DFT results

MACE-MPA-0 (machine-learned potential) gives InAl₃PAs₃ in Pmm2 a compression modulus of 76 GPa.

HSE06 predicts that PbCd₂ZnSe₄ in P1 has a relative energy vs. the Pm ordering with 62% heteroatomic pairs of -1.674 meV per atom.

r2SCAN gives HfMnPtRh in F4̄3m an E_form of -0.88 eV/atom.

LDA gives CdSbAs in P3m1 a calculated bandgap of 0.00 eV.